Q: What does DFT (r2SCAN) give for Sn substituting for Ta in TaP (space group I41md) (1 in 18)?
A: The energy of substitution is 4.9 eV.

Q: What does r2SCAN+SOC give for V3PdCu (110) (space group I4mm) (4.2 Å thick film)?
A: The work function is 4.5 eV.

Q: What does HISS give for Ge4SiC (space group I-4m2)?
A: The near-Fermi-level density of states (DOS, window half-width ≈ 0.4 eV) is 0.008 states/eV per atom.

Q: What does SevenNet-l3i5 (machine-learned potential) give for CdBeZnHgTe4 (space group I-4)?
A: The bulk modulus B is 42 GPa.

Q: What does DFT (PBEsol) give for Ti2Ta3NbMo10 (space group Pmmm)?
A: The near-Fermi-level density of states (DOS, window half-width ≈ 0.4 eV) is 0.790 states/eV per atom and the ΔH_mix relative to TiTa2Mo5 (I4/mmm) and TiNb2Mo5 (I4/mmm) is -0.253 meV atom⁻¹.

Q: What does hybrid DFT (HSE06) give for a (001) film of Sc5Si2Te2 (about 11 Å thick (on the ordered crystal's own axes), with La for the outermost Sc)?
A: The work function is 2.2 eV.

Task: estimate the rev-vdW-DF2 result for PdGeS2Te (space group C2/m).
Answer: V/N 24 Å³ per atom

Task: estimate the DFT (r2SCAN) result for Pd4SeS7 (space group R3).
Answer: V/N 18 Å³ per atom

Q: What does hybrid DFT (HSE06) give for a Vac_Y[0] center (next to 3 S and 3 Se) in Y8CSe3S4 (space group R-3m) (pure-element reservoirs, 32-atom supercell) (remark: doubtful: it includes the strain energy of another functional's geometry)?
A: The energy of formation is 1.1 eV.

Task: estimate the DFT (PBEsol) result for a Zr_W[0] center in Zr2WMoC4 (space group P2/m) (32 atoms per supercell).
Answer: near-Fermi-level density of states (DOS, window half-width ≈ 0.4 eV) 0.327 states/eV per atom

Q: What does DFT (PBEsol) give for a Si_Ti[0] center in Ti2PdSi2 (space group P4/mbm) (pure-element reservoirs, 30-atom supercell)?
A: The energy of formation is 3.0 eV.

Task: estimate the MN15-L result for HfZr2TiSi4O16 (space group P-4m2).
Answer: median photon energy hν for optical transitions 10.03 eV

Task: estimate the r2SCAN+rVV10 result for a neutral Cu interstitial in Cu4MnSe4 (space group I-42m) (36-atom cell, from the pure elements) (remark: doubtful: it includes the strain energy of another functional's geometry).
Answer: energy of formation 0.2 eV

Task: estimate the DFT (r2SCAN) result for the (100) surface of CsCuS (space group Cmcm) (5.3 Å film).
Answer: IP 1.9 eV

Task: estimate the DFT (LDA) result for a Bi_Si center in Sn6SiO8 (space group F-43m) (1 of 4 replaced) (remark: doubtful: it includes the strain energy of another functional's geometry).
Answer: energy of substitution 6.5 eV

Task: estimate the hybrid DFT (HSE06) result for Cu2InGaSe2Te2 (100) (space group C2) (14.7 Å thick film).
Answer: average nearest-neighbour interatomic distance 2.498 angstrom, extent of the slab's atomic coordinates along the surface normal 15.05 angstrom and smallest interatomic separation 2.338 angstrom

Task: estimate the hybrid DFT (HSE06) result for a Sr_Y[0] center in Sr3Mg4Y (space group P4/mmm) (pure-element reservoirs, 32-atom supercell) (remark: doubtful: it includes the strain energy of another functional's geometry).
Answer: energy of formation 0.2 eV

Task: estimate the DFT (r2SCAN) result for Sr2AuAl (11-20) (space group R3m) (4.5 Å thick film).
Answer: surface energy per unit area 0.6 J/m2

Task: estimate the DFT (r2SCAN) result for β-Co2P2O7 (remark: doubtful).
Answer: computed band gap 1.4 eV

Q: What does optB88-vdW give for BaSr3Cu4O6 (space group P1) (remark: doubtful: it includes the strain energy of another functional's geometry)?
A: The ΔH_mix relative to Ba2Cu2O3 (C2/m) and Sr2Cu2O3 (C2/m) is 5.831 meV atom⁻¹.

Task: estimate the DFT (r2SCAN) result for a two-dimensional (2D) nanosheet of HfPt3Se8.
Answer: IP 5.5 eV

Task: estimate the DFT (r2SCAN) result for Pd3Ni3GeSi5 (space group P4mm).
Answer: near-Fermi-level density of states (DOS, window half-width ≈ 0.4 eV) 0.288 states/eV per atom

Q: What does hybrid DFT (HSE06) give for a Ge_Pb center (next to 6 S) in MgPb3S2Se2 (space group R3m) (1 of 12 replaced) (remark: doubtful: it includes the strain energy of another functional's geometry)?
A: The energy of substitution is 1.0 eV.

Q: What does DFT (r2SCAN) give for TaRhAl2 (110) (space group P4/mmm) (16.5 Å thick film)?
A: The near-Fermi-level density of states (DOS, window half-width ≈ 0.2 eV) is 0.427 states/eV per atom.